DFT results

Calculations on the (010) surface of GaAl₃O₆ (P2₁, #4) with r2SCAN yield a surface energy γ of 1.55 J/m².

Calculations on the (100) surface of NaCu₆Ta₈O₂₄ (Pm3̄, #200) with r2SCAN yield a surface energy γ of 1.15 J/m².

Calculations on strontium digermanide (Pnma, #62) with HSE06 yield a calculated smallest valence-to-conduction band separation at the same k-point of 0.99 eV.

With the study of doping limits (r2SCAN, against HSE06's band edges), we obtain for LiCu₂AsS₄ (I4̄, #82) an n-type Fermi-level limit below EC of 0.30 eV.

Calculations on CaGaAlO₄ (Imma, #74) with r2SCAN yield a shear modulus of elasticity of 46 GPa and a Young modulus of 126 GPa.

With r2SCAN, we obtain for Mg₂Pt₂SnO₆(OH)₄ (R3̄, #148) a net magnetization of 0.00 μ_B/atom.

Calculations on diantimony pentoxide (C2/c, #15) with DD-r2SCANH with spin-orbit coupling yield a difference between the lowest direct and fundamental band gaps (E_dir − Eg) in DD-r2SCANH of 0.03 eV.

Calculations on LiSrYMg₃N₄ (Pc, #7) with PBE0 yield a mean atomic volume of 13.2 Å³/atom.

With HSE06, we obtain for rutile zinc difluoride a net magnetization of 0.00 μ_B/atom.

Calculations on the (110) surface of AgBe₂AlS₄ (I4̄, #82) with r2SCAN yield a surface energy γ of 0.87 J/m².

Calculations on tetragonal perovskite barium titanium oxide with HSE06 yield a HSE06 Fermi surface complexity factor for electrons of 2.3, a me* (HSE06, lightest direction) of 0.46 m_e, a largest principal electron effective mass (HSE06) of 9.45 m_e, a minimum same-k energy spacing from the lowest conduction band to the next near the conduction band minimum in HSE06 of 0.45 eV, an assured electron complexity factor (HSE06) of 2.3 and an assured electron DOS mass mde calculated with the HSE06 hybrid functional of 1.18 m_e.

Calculations on KCuBeTiSe₃S (Ama2, #40) with r2SCAN yield a calculated density of 3.67 g/cm³, a decomposition energy (negative if stable) of 73 meV atom⁻¹ and a cohesive energy (E_coh) of 4.07 eV atom⁻¹.

Calculations on Sr₄Bi₂Se (I4̄2d, #122) with r2SCAN yield a mean atomic volume of 35.4 Å³/atom.

With HSE06, we obtain for Sr₂ZrGeO₆ (I4/m, #87) a calculated energy band gap of 6.01 eV.

With r2SCAN+rVV10, we obtain for the (010) surface of CsCd₂F₅·2H₂O (Immm, #71) a surface energy γ of 0.41 J/m².

Calculations on beta-RbNdMo₂O₈ with G₀W₀@r2SCAN (remark: 4f levels left out) yield a calculated Eg (G0W0) of 6.05 eV.

With r2SCAN, we obtain for MgHfW₃O₁₂ (P2₁3, #198) a net magnetization of 0.00 μ_B/atom.

With r2SCAN+rVV10, we obtain for the (101) surface of (C₃AsN₃BrF₇)(C₃AsN₃F₈)₃ (P1, #1) a surface energy γ of 0.12 J/m².

With r2SCAN+rVV10, we obtain for PdSnTe₃ (R3̄m, #166) a net magnetization of 0.00 μ_B/atom.

Calculations on LaBN₂ (P1̄, #2) with HSE06 yield a calculated energy band gap of 3.25 eV.

Calculations on interstitial H in TaIrGe (P-62m) with r2SCAN yield a Δμ_tot of the cell upon incorporation of a single H atom of -0.91 μB.

Calculations on InAlO3 (Pnma) with HISS yield a calculated Eg (HISS) of 5.36 eV and a calculated smallest vertical gap relative to the band gap Eg, both from HISS of 0.00 eV.

With PBEsol, with faces that a learned potential relaxed and DFT didn't, we obtain for Ba₃GaTe₄Br (I4/mcm, #140) a formation energy of a 5 nm nanoparticle from MLIP-relaxed slabs (no DFT relaxation) of -1.332 eV atom⁻¹.

Calculations on Sr10Co4N9 (P4/n) with r2SCAN (remark: the magnetic order is undecided) yield a net magnetization of 0.09 μ_B/atom.